First-principles data

aqueous reaction [PH(O)2(OCH2CH3)]⁻ + H2O → CH3CH2OH + [PH(O)2(OH)]⁻, undissociated molecules at 1 mol/L in pure water, no explicit solvent by r2SCAN-D4/SMD//B3LYP-D4 (remark: checked against only a few measurements) → Gibbs free energy change for the reaction at 25 °C -3.6 kJ mol⁻¹
HfO2:Mn (Pca2₁, 6.25% cation-site substitution, 3.12% of O sites vacant for charge balance), stress-free, one quasi-random Hf30Mn2O62 cell by r2SCAN+rVV10 → average effective coordination number of Mn 5.5, mean interatomic distance from Mn to its bonded neighbors 2.164 Å, average effective coordination number of Hf 6.6, mean interatomic distance from Hf to its bonded neighbors 2.124 Å, average effective coordination number of O 3.4, mean interatomic distance from O to its bonded neighbors 2.125 Å
the gas-phase dissociation SiH2Et → SiHEt + H by B2GP-PLYP-D3(BJ)//ωB97X-D3(BJ) (remark: not checked against measurements) → 0 K bond dissociation energy 2.93 eV
clean (111) facet of Cu, RuO4 adsorbed on a full inhibitor layer of iodoethane (bound by EtI → C2H5* + I*; 2.7 per nm²), 1.48 nm² cell by rev-vdW-DF2//r2SCAN+rVV10 (remark: not checked against measurements) → molecular adsorption energy (negative if bound) -2.18 eV
amorphous oxide of In and Ga in the atomic ratio 1:5, O atom (bonded to 2 In and 1 Ga at 1.91 to 2.09 Å), defect-free, quenched sample 2 by LAK on r2SCAN geometries (remark: such values missed their lab check; a learned potential made the glass) → C_Q (e²qQ/h) of ¹⁷O 5.03 MHz
amorphous In-Ga oxide (In:Ga = 2:1), Ga atom (neighbours O at 1.83, 1.84 and 1.86 Å; nearest metal Ga at 3.20 Å; 1.77 Å from the defect) with the most spin in its sphere at an O vacancy (charge +1; the missing O was bonded to 1 In and 2 Ga; nearest metals Ga at 1.8 Å, Ga at 2.1 Å, In at 2.3 Å, In at 3.1 Å and In at 3.5 Å) by DFT-r2SCAN (remark: not checked against measurements; a learned potential made the glass; it may ionize in a larger cell; this method's Ga and In couplings were 30 to 70% too small in two measured radicals; the isotropic part lacks core polarization; this form is never the stable one in HSE06) → isotropic hyperfine coupling a_iso of gallium-69 1500 MHz, principal value of A(⁶⁹Ga) with the smallest magnitude 1441 MHz, intermediate-magnitude principal value of the ⁶⁹Ga hyperfine tensor 1445 MHz, largest-magnitude principal value of the ⁶⁹Ga hyperfine tensor 1613 MHz
1T-SnS2 (monolayer, free-standing), defect: V_S by r2SCAN+rVV10 (remark: such values missed their lab check) → double donor level (2+/+) above E_v 0.61 eV, double donor level (2+/+) below E_c 1.34 eV, absolute (+2/+1) transition level (vacuum level = 0) -6.50 eV, donor level (+/0) above E_v 1.01 eV, donor level (+/0) below E_c 0.94 eV, absolute (+1/0) transition level (vacuum level = 0) -6.10 eV
Ga0.75Sc0.25N with 4.17% cation-site Lu doping in the layered-hexagonal (h-BN-type) phase, layers held planar, stress-free, one quasi-random Ga34Sc12Lu2N48 cell by DFT (LDA) (remark: not checked against measurements) → energy difference from the wurtzite phase, E − E_wurtzite 222.2 meV per formula unit